Computed values

| formula | space group | method | E_f [eV per atom] |
|---|---|---|---|
| copper aluminum ditelluride | Pm | rev-vdW-DF2 | -0.27 |
| AuPF6 | F-43m | r2SCAN | -2.12 |